Cl4InTl3 (No. 229) / r²SCAN+rVV10 / lowest Γ-point optical vibrational wavenumber -31 1/cm / highest zone-centre phonon wavenumber with the longitudinal-optical (LO) correction 169 1/cm
La3Mo2N6 (No. 139) / DFT-r2SCAN / atomic volume 15 Å³/atom
MgAuAl (Pnma) / DFT-r2SCAN / density 7.64 g/cm3 / energy above the convex hull of competing phases -25 meV per atom / cohesive energy of the solid 3.43 eV per atom / electronic DOS g(EF) 0.32 per eV per atom
Ta2ReSe6 (Cm) / DFT-PBE / magnetic moment 0.0 μB per atom